Within r2SCAN+rVV10, the etch step (*C)2(*CH)CH + H2O2(g) → (*C)2CH(OH) + *CH(OH) (H2O2 breaking the C-C dimer bond) on diamond(100)-(2×1) surface whose dimer atoms each carry one H (1.01 nm² cell) is found to have a length of the new C-O bond in the product (shorter of two) of 1.41 Å and a length of the new C-O bond in the product (longer of two) of 1.45 Å.
Within r2SCAN+rVV10, the reaction O-AlMeCl* + O3 → O-AlCl(CH2-OOOH)* (oxidant's insertion; following O-H* + AlMe2Cl → O-AlMeCl* + CH4; the grafted Al is bonded to one O and two OH of the surface) on OH-terminated α-Al2O3(0001) with a bridging-OH coverage of 15.3 per nm² (1.37 nm² cell) is found to have a formed C-O bond length in the final state (FS) of 1.48 angstrom and a formed H-O bond length in the final state (FS) of 0.99 angstrom.